Within ωB97M-V//r2SCAN+rVV10 with a CCSD(T) cluster correction, the reaction O-AlMe(OiPr)* + H2O → O-Al(OH)(OiPr)* + CH4 (co-reactant's ligand exchange; following O-H* + AlMe2(OiPr) → O-AlMe(OiPr)* + CH4; the grafted Al is bonded to one O and one OH of the surface) on silanol-terminated SiO2(101) in the α-cristobalite structure, αOH = 4.9 OH/nm² (single silanols only) (slab model with a 1.63 nm² lateral cell) (remark: r2SCAN+rVV10 missed its lab check on barriers; a lower path may exist) is found to have a surface reaction barrier from the adsorbed reactant, E_act of 1.35 eV, a relative energy of the transition state (zero = separated reactants) of 0.55 eV and a reverse barrier from the adsorbed products of 2.18 eV.
Within r2SCAN+rVV10, the reaction HfI4 → HfI3* + I* (opening one of the surface's Si-Si bonds) on H/Si(100)-(2×1) at one H per dimer atom (1.18 nm² of surface per supercell) (remark: this method missed its lab check on barriers; a lower path may exist) is found to have an ETS − EIS, with the adsorbed state as initial state (IS) of 2.36 eV and a ΔETS (vs. separated reactants) of 1.91 eV.